| crystal | symmetry | case | theory | remark | substitution energy [eV] |
|---|---|---|---|---|---|
| rhombohedral Zr3O | R-3c | substitutional Sn on the Zr site, 1 in 24 | HSE06 | doubtful: it includes the strain energy of another functional's geometry | 0.74 |
| TaFeAs | Pnma | V substituting for Ta, 1 in 8 | r²SCAN+SOC | doubtful: it includes the strain energy of another functional's geometry | 0.13 |
| tetragonal Zr3Te2 | I4/mmm | substitutional I on the Te site, 1 in 10 | r2SCAN | doubtful: it includes the strain energy of another functional's geometry | 0.54 |
| wolframite-type indium tantalate | - | substitutional Ir on the Ta site, 1 in 4 | MS-B86bl | doubtful: it includes the strain energy of another functional's geometry | 8.86 |
| trigonal Ba3SrNb2O9 | P-3m1 | substitutional Na on the Ba site (12-fold site), 1 in 9 | PET-OMat-S (machine-learned potential) | doubtful: the cell's symmetry or starting geometry may have kept it from a lower structure | 3.86 |
| orthorhombic Nb2TiVO8 | Imm2 | substitutional F on the O site (site 1 of 4), 1 in 24 | HSE06 | doubtful: it includes the strain energy of another functional's geometry | -0.53 |
| monoclinic Ti3Co2Pd2As4 | Pm | substitutional Au on the Pd site (10-fold site), 1 in 6 | MS1 | doubtful: it includes the strain energy of another functional's geometry | 0.87 |
| orthorhombic ZrTiN | Pmmn | substitutional P on the N site, 1 in 8 | LDA | doubtful: it includes the strain energy of another functional's geometry | 3.31 |
| monoclinic Ge7C5 | Cm | substitutional Mn on the Ge site (site 5 of 7), 1 in 21 | MACE-MPA-0 (machine-learned potential) | doubtful: it relaxed to a cell whose proportions differ from the given one's by over 8% | -0.31 |
| tetragonal CaScGa | P4/nmm | substitutional Al on the Ga site, 1 in 8 | PBEsol | - | 0.77 |
| Ag6SiSO8 | I41/amd | Nb substituting for Ag (5-fold site), 1 in 12 | MACE-MPA-0+D3(BJ) (machine-learned potential) | - | -1.81 |
| trigonal TaWSSe3 | P-3m1 | substitutional Sb on the Se site (site 2 of 3), 1 in 18 | rVV10 | - | 1.91 |